DFT results

HgCd3S4 (space group P-43m) | G0W0 from r2SCAN, before the exciton | calculated G0W0 band gap without excitonic effects: 1.77 eV
brownmillerite Ca2MnAlO5(010) surface | r²SCAN | specific surface energy: 1.38 J/m²
Cs2LiCl3 (space group Cmcm) | r²SCAN | magnetization M: 0.00 μB/atom
Tm2Te5O13 (space group P-1) | the study of doping limits (r2SCAN+rVV10, against HSE06's band edges) | depth of the n-type pinning level below the bottom of the conduction band: 1.53 eV | E_pin(p-type) − E_VBM: 1.49 eV
NaScHfO4 (space group Pmc21), neutral O vacancy, O-rich | r²SCAN | E_f: 6.94 eV
Li3Ca2 (space group Fdd2) | RPBE | RPBE-calculated nitrogen adsorption energy ΔE_N*: -1.64 eV
Pd13S2 (space group P-1), (010) surface | RPBE | WF: 4.80 eV
YMgZn (space group P-62m) | r²SCAN | V/N: 22.6 Å³/atom
fcc Rh, neutral vacancy, under rhodium-rich conditions | r2SCAN+rVV10 | E_f: 1.96 eV; vs expt.: Rh (Fm-3m): vacancy formation energy = 1.9 eV (from non-linear high-temperature specific heat, modulation calorimetry)
Ba8V7O22 (space group C2/m) | r2SCAN+U | ΔHf: -2.96 eV per atom
Cs2SnTe4 (space group Pnma) | HSE06 | calculated minimum vertical gap between the valence and conduction bands: 1.25 eV | calculated energy gap including spin-orbit interaction: 1.12 eV
Ti2V2C3(31-1) surface (space group C2/m) | RPA, on RPBE's structures | CO adsorption energy (RPA): -1.41 eV
PmAlSi(112) surface (space group I41md) | RPBE | RPBE-calculated chlorine adsorption energy ΔE_Cl*: -1.721 eV
MgHg2S3 (space group Imm2), substitutional arsenic impurity at the sulfur site | the study of a defect (r2SCAN+rVV10, against HSE06's band edges) | defect formation energy E_f (EF at midgap, most favorable chemical potentials): 1.41 eV
ZrTaOs (space group P4/nmm), (001) surface | r²SCAN | specific surface energy: 1.88 J/m²
Ga4SnSb2Te(100) surface (space group I-42m) | HSE06, as a correction to r2SCAN+rVV10 | HSE06-calculated ionization energy (IE): 4.29 eV | HSE06 electron affinity: 3.29 eV